Simulation summary

Q: What does ωB97M-V//ωB97X-D3(BJ) give for the gas-phase ligand exchange AlH2(C2H5) + SiH4 → AlH3 + SiH3CH2CH3 (remark: not checked against measurements)?
A: The ΔH_r(T = 298 K) is -3.4 kJ/mol, the reaction free energy ΔG at 100 °C and 1 bar is -2.1 kJ/mol, the reaction free energy ΔG at 200 °C and 1 bar is -2.0 kJ/mol, the reaction free energy ΔG at 300 °C and 1 bar is -2.0 kJ/mol and the reaction free energy ΔG at 400 °C and 1 bar is -2.0 kJ/mol.

Q: What does transition-state theory on RPBE with PBEsol's prefactor give for a single gold adatom at the B-type step edge, with its triangular microfacet, on titanium (0001) (remark: the same calculation in r2SCAN+rVV10 missed its lab check on barriers)?
A: The jump rate per path over the step edge to the lower terrace at 25 °C is 750 s⁻¹, the jump rate per path over the step edge to the lower terrace at 100 °C is 55000 s⁻¹, the jump rate per path over the step edge to the lower terrace at 250 °C is 7.5e+06 s⁻¹ and the jump rate per path over the step edge to the lower terrace at 400 °C is 1.1e+08 s⁻¹.

Task: estimate the r2SCAN+rVV10 result for adsorbed SiH₂I₂ on bare Pt(111) (coverage 0.94 per nm², reacted: split into SiH (on Pt), H (on Pt) and 2 × I (on Pt), 1 Si-H and 2 I-Si bonds opened).
Answer: shortest I(adsorbate)-Pt(surface) bond length 2.68 Å, shortest Si(adsorbate)-Pt(surface) bond length 2.27 Å and shortest H(adsorbate)-Pt(surface) bond length 1.74 Å

Task: estimate the r2SCAN meta-GGA result for Al₂Pt (space group Fm3̄m, no. 225) (CaF2-type, uniaxial tensile stress along [111] superimposed on a fixed hydrostatic pressure of 4 GPa, other stresses relaxed, stress and strain measured from the pressurized state).
Answer: true tensile stress at 1% strain 1.38 GPa, true tensile stress at 2.5% strain 3.19 GPa, true tensile stress at 5% strain 6.33 GPa, true tensile stress at 7.5% strain 9.14 GPa, true tensile stress at 10% strain 11.3 GPa and true tensile stress at 12.5% strain 12.8 GPa

Task: estimate the PBE0-D3(BJ)//ωB97X-D3(BJ) result for the gas-phase dissociative electron attachment e⁻ + Ti(vinyl)(NMe2)3 → Ti(vinyl)(NMe2)2⁻ (rearranged) + NMe2 (remark: not checked against measurements).
Answer: thermodynamic threshold energy at 0 K 2.98 eV

Task: estimate the r2SCAN+rVV10 result for a shorted capacitor of (0001)-oriented wurtzite-type GaN with (001)-oriented, MoO₂-terminated SrMoO₃ electrodes (8 cation layers in the film, cubic perovskite-type SrMoO₃ strained to the film's in-plane lattice, sharp-interface monodomain model) (remark: not checked against measurements; a band edge is near the Fermi level in r2SCAN+rVV10, so carriers may spill into the film).
Answer: out-of-plane E-field in the film (negative if depolarizing) -6.6 MV/cm

Q: What does r2SCAN+rVV10 give for an O vacancy near the interface of a SiO₂ layer on the polar faces of GaN (1.1 Å into the amorphous SiO2 from interface 2, the N face, (000-1), of GaN against SiO2, total charge 0, reaction: Si-Si + HF → Si-F + H-Si) (remark: one path at one site in one model; not checked against measurements)?
A: The energy of the final state relative to the initial state is -0.02 eV.

Q: What does harmonic transition-state theory on r2SCAN+rVV10//rev-vdW-DF2 give for the elementary step AlH₂(ads) + CuI(ads) → AlH₂I(ads) + Cu(ads) on η2-CuAl(001) (Al/Cu termination, axes b < c < a) (remark: the same calculation in rev-vdW-DF2 missed its lab check on barriers; the saddle is only one stage's, and another may be higher; DFT didn't follow the whole path)?
A: The log10(k_f/s⁻¹) at 200 °C, per site at unit coverages is 5.7, the log10(k_f/s⁻¹) at 300 °C, per site at unit coverages is 6.8, the log10(k_f/s⁻¹) at 400 °C, per site at unit coverages is 7.6 and the log10 k_b (s⁻¹ per site, unit coverages) at 300 °C is 11.9.

Q: What does r2SCAN+rVV10 give for the reaction Si2H6(g) → SiH3* + SiH3* (dissociative adsorption) at the two atoms of one dimer (bare Si and bare Si) on 3C-SiC(001)-2×1 with H on all other surface sites (surface supercell of 1.52 nm²)?
A: The smaller of the two new Si–Si bond distances in the product structure is 2.37 Å and the length of the longer of the two new Si–Si bonds in the product is 2.37 Å.

Q: What does r2SCAN with semicore states give for an O atom (bonded to 2 In and 1 Ga at 1.83 to 2.13 Å) (the higher in coupling of 2 such) in amorphous In-Ga-Zn oxide (In:Ga:Zn = 3:2:1) (defect-free, quenched sample 5) (remark: such values missed their lab check; a learned potential made the glass)?
A: The electric quadrupole coupling constant C_Q of the O-17 nucleus is 5.85 MHz.

Q: What does RPBE//rev-vdW-DF2 give for adsorbed HF on the Al-terminated ZrAl₃(110) slab in the D0₂₃ structure (remark: the same calculation in rev-vdW-DF2 missed its lab check on binding energies; some starts fell apart, so it may be short-lived)?
A: The ΔG_ads (harmonic approximation, 200 °C, 10 Pa) is 0.89 eV, the ΔG_ads (harmonic approximation, 300 °C, 10 Pa) is 1.09 eV and the ΔG_ads (harmonic approximation, 400 °C, 10 Pa) is 1.28 eV.

Task: estimate the r2SCAN+rVV10 result for the reaction Si-O + H2 → Si-H + H-O of one molecule with one Si-O bond in a-Zn₂SiO₄ (one 1.6 Å bond selected for a low-lying TS, attacked Si [4 O], leaving O [1 Si, 1 Zn], angle 109° to the bond, reactant complex) (remark: a learned potential made the glass).
Answer: interatomic distance from the attacked Si center to the leaving-group O 1.60 Å, distance of the molecule's attacking hydrogen atom from the attacked silicon atom 3.48 Å, internuclear distance r between the attacking and transferred H atoms of the molecule 0.78 Å and interatomic distance between the departing O and the migrating H 1.81 Å

Q: What does rev-vdW-DF2 give for the reaction RuH(PF3)3* → Ru(PF3)3* + H* on Al/Ru-terminated RuAl(110) (remark: this method missed its lab check; the saddle has no imaginary mode on a rigid slab)?
A: The intrinsic activation energy of the surface step, from the adsorbed reactant is 0.01 eV.

Task: estimate the r2SCAN+rVV10 result for the ligand transfer F* + AlCl(CH3)2 → Cl* + AlF(CH3)2, which hands Cl to a top Ga atom (originally bonded to 5 F; already with 1 Cl in place of as many F) on GaF₃(011̄2) at its fivefold site (cell area 2.01 nm²) (remark: not checked against measurements; other bonds change too; the ligand ends on another atom).
Answer: E_rxn, isolated reactants to isolated products -0.59 eV

Task: estimate the HSE06 hybrid DFT result for a defect pair of a P antisite on the In site and N replacing P in cubic InP (space group F4̄3m, no. 216) (minimum-energy configuration at every charge state) (remark: the pair may not be bound).
Answer: (2+/0) defect level above the top of the valence band 0.63 eV, pressure coefficient of the energy separation from the VBM up to the (+2/0) level 1 meV/GPa and pressure coefficient of E_C − ε(+2/0) 87 meV/GPa

Q: What does HSE06 hybrid DFT give for a defect pair of Fe replacing Ga and C replacing O in β-Ga₂O₃ (space group C2/m, no. 12) (charge +3, spin 2, on the Ga site with 6 O at a mean 2.00 Å and the O site with 3 Ga at a mean 1.87 Å, about Cs symmetry, nucleus: O with 3 Ga at 1.87 to 2.09 Å and 1 Fe at 2.15 Å, 2.15 Å from the atom with the most spin)?
A: The p-orbital spin population in the atom's PAW sphere is 0.045 electrons.